{"compound": "TbNi2BeSi", "space_group": "I4mm", "method": "PBE", "volume [Å³/atom]": 14.3}
{"compound": "La3OsIr2Ga3", "space_group": "P-62m", "method": "r2SCAN", "shear modulus [GPa]": 17, "Young's modulus [GPa]": 49}
{"compound": "Na2Pb2S3", "space_group": "I213", "method": "HSE06", "calculated band gap [eV]": 1.81}
{"compound": "La2SiB7", "space_group": "Cmmm", "method": "r2SCAN", "formation energy [eV/atom]": -0.57}
{"compound": "Gd6Mg2Zn", "space_group": "Immm", "method": "PBE", "density [g/cm³]": 6.75, "energy above competing phases [meV/atom]": 22, "cohesive energy [eV/atom]": 3.01, "states at Fermi level [per eV per atom]": 1.29}
{"compound": "CsRb4AuAs2", "space_group": "R-3m", "method": "HSE06", "calculated least direct gap [eV]": 1.91, "calculated band gap with spin-orbit coupling [eV]": 1.47}
{"compound": "NiBe7C2", "space_group": "I4/mmm", "method": "r2SCAN", "bulk modulus [GPa]": 186}
{"compound": "NaEuAsS4", "space_group": "Ama2", "method": "r2SCAN", "density [g/cm³]": 3.73, "energy above competing phases [meV/atom]": 11, "cohesive energy [eV/atom]": 3.69}
{"compound": "PtCrO4", "space_group": "Cmmm", "method": "r2SCAN+U", "density [g/cm³]": 8.39, "energy above competing phases [meV/atom]": 5, "states at Fermi level [per eV per atom]": 0.36}
{"compound": "RbICl", "space_group": "I4/mmm", "method": "PBE", "formation energy [eV/atom]": -1.29}
{"compound": "U3O8", "space_group": "Cmcm", "method": "r2SCAN+U", "bulk modulus [GPa]": 154}
{"compound": "LiCoO2", "space_group": "P-1", "method": "HSE06", "calculated least direct gap [eV]": 1.85}
{"compound": "La4Pt3Ge2Te2", "space_group": "Imm2", "method": "PBE", "density [g/cm³]": 8.94, "energy above competing phases [meV/atom]": 6, "cohesive energy [eV/atom]": 5.41, "states at Fermi level [per eV per atom]": 0.18}
{"compound": "CaHo2O4", "space_group": "Fd-3m", "method": "r2SCAN", "formation energy [eV/atom]": -3.67}
{"compound": "LaMg2RuO6", "space_group": "R-3", "method": "r2SCAN+rVV10", "density [g/cm³]": 4.89, "cohesive energy [eV/atom]": 5.69}
{"compound": "Cs2S", "space_group": "P4/nmm", "method": "r2SCAN+rVV10", "magnetic moment [μB/atom]": 0.00}